Computed values

Sr₃ZnCoO₆ (space group C2/c), at 600 K by r2SCAN+U -> cubic anharmonic force as a percentage of the harmonic force at classical thermal displacements 20, four-phonon scattering as a percentage of all scattering of heat-carrying phonons 13, Wigner coherence term as a percentage of total κL 31
CuZnW₂O₈ (space group P1), at 600 K by r2SCAN meta-GGA -> cubic anharmonic force as a percentage of the harmonic force at classical thermal displacements 21, four-phonon scattering as a percentage of all scattering of heat-carrying phonons 16, Wigner coherence term as a percentage of total κL 24